DFT results

1. tetragonal Ba2AlMoO6 (I4/mmm, #139): hybrid DFT (HSE06) ε_∞ 4.67, optical refractive index 2.16, optical anisotropy Δn 0.032, R (below E_g) 0.135, high-frequency polarizability α_∞ 16.5 Å³ per formula unit
2. monoclinic LaCuS2 (P2_1/c, #14): DFT (r2SCAN) ε_∞ 8.23, phonon contribution to the static permittivity 10.3, optical refractive index 2.87, optical anisotropy Δn 0.139, R (below E_g) 0.233, high-frequency polarizability α_∞ 14.0 Å³ per formula unit
3. BaFeTeO6 (P312): hybrid DFT (HSE06) ε_∞ 4.32, optical refractive index 2.08, optical anisotropy Δn 0.432, R (below E_g) 0.123, high-frequency polarizability α_∞ 16.9 Å³ per formula unit
4. orthorhombic YAgS2 (Pnma, #62): hybrid DFT (HSE06) ε_∞ 5.89, optical refractive index 2.43, optical anisotropy Δn 0.104, R (below E_g) 0.173, high-frequency polarizability α_∞ 13.5 Å³ per formula unit
5. rhombohedral Ba2La2NiTe2O12 (R-3, #148): r2SCAN+U and HSE06 ε_∞ 3.96, phonon contribution to the static permittivity 12.5, optical refractive index 1.99, optical anisotropy Δn 0.076, R (below E_g) 0.110, high-frequency polarizability α_∞ 30.8 Å³ per formula unit
6. hexagonal K6MnTe4 (P6_3mc, #186): r2SCAN+rVV10 and HSE06 ε_∞ 3.80, phonon contribution to the static permittivity 2.86, optical refractive index 1.95, optical anisotropy Δn 0.029, R (below E_g) 0.104, high-frequency polarizability α_∞ 49.1 Å³ per formula unit
7. tetragonal Sr4BiPO (I4mm, #107): r2SCAN and r2SCAN+rVV10 ε_∞ 7.16, phonon contribution to the static permittivity 13.6, optical refractive index 2.68, optical anisotropy Δn 0.094, R (below E_g) 0.208, high-frequency polarizability α_∞ 32.6 Å³ per formula unit
8. tetragonal Na5GdMo4O16 (I4_1/a, #88): r2SCAN and HSE06 ε_∞ 3.03, phonon contribution to the static permittivity 4.61, optical refractive index 1.74, optical anisotropy Δn 0.014, R (below E_g) 0.073, high-frequency polarizability α_∞ 35.8 Å³ per formula unit
9. orthorhombic MgTaNbO6 (P2_12_12, #18): hybrid DFT (HSE06) ε_∞ 4.15, optical refractive index 2.04, optical anisotropy Δn 0.158, R (below E_g) 0.116, high-frequency polarizability α_∞ 12.5 Å³ per formula unit
10. trigonal AgWSbO6 (P-31c, #163): DFT (r2SCAN) ε_∞ 5.11, phonon contribution to the static permittivity 14.5, optical refractive index 2.26, optical anisotropy Δn 0.337, R (below E_g) 0.150, high-frequency polarizability α_∞ 16.8 Å³ per formula unit
11. BiCr2SbO8 (Cmmm): r2SCAN+U and HSE06 ε_∞ 5.08, phonon contribution to the static permittivity 6.84, optical refractive index 2.25, optical anisotropy Δn 0.196, R (below E_g) 0.148, high-frequency polarizability α_∞ 18.6 Å³ per formula unit
12. rhombohedral Ba4ZrO6 (R-3c, #167): DFT (r2SCAN) ε_∞ 4.06, phonon contribution to the static permittivity 21.9, optical refractive index 2.01, optical anisotropy Δn 0.053, R (below E_g) 0.113, high-frequency polarizability α_∞ 24.4 Å³ per formula unit